Calculated properties

Crystal; Space group; System; Method; Remark; Formation enthalpy [eV atom⁻¹]
CrMo7W; Fmm2, #42; -; r2SCAN+rVV10; -; 0.06
CFeLaN; P4/nmm, #129; -; MS1; doubtful: it includes the strain energy of another functional's geometry; -0.46
K4InBr5; I4/m; -; HSE06; -; -1.69
BiS2Sb3Te4; Pm, #6; nanosheet, layer number N = 1; r2SCAN+D3(BJ); -; -0.14
GaNbO6Sr2; I4/m, #87; -; MACE-MPA-0 (machine-learned potential); -; -2.80
Ga2Pt2Zn; P-3m1, #164; -; rVV10; -; -0.52
SrGa2Si2; P-3m1; -; PET-OMat-S (machine-learned potential); -; -0.22
BeHg3Te4; I-42m, #121; -; HSE06; -; -0.31